[r2SCAN+rVV10] layered hexagonal AlN alloyed with Be and Ge (4.17% and 4.17% of the cation sublattice, respectively), flat layers imposed, stress-free, one quasi-random Al44Be2Ge2N48 cell: mean Bader charge on Al atoms = 2.53 e, mean Bader charge on Be atoms = 1.75 e, mean Bader charge on Ge atoms = 2.17 e, mean Bader charge on N atoms = -2.48 e
[r2SCAN+rVV10] layered hexagonal AlN alloyed with Ga and La (12.5% and 12.5% of the cation sublattice, respectively), flat layers imposed, stress-free, one quasi-random Al36Ga6La6N48 cell: mean Bader charge on Al atoms = 2.50 e, mean Bader charge on La atoms = 1.79 e, mean Bader charge on Ga atoms = 1.65 e, mean Bader charge on N atoms = -2.31 e